DFT results

formula & method & D_calc [g/cc] & average nearest-neighbor distance [Å] & lattice parameter a [Å] & c [Å] & minimum pair distance r_min around Ni sites [Å] & experiment \\
\hline
NiAs-type NiS & GGA-PBEsol & 5.911 & 2.340 & 3.405 & 5.077 & 2.340 & density = 5.5 g/cm³ (NiAs type), a = 3.42, c = 5.3 Å (β, B8) \\